Simulation summary

HI in Pnma by BEEF-vdW -> ΔH_f -0.12 eV per atom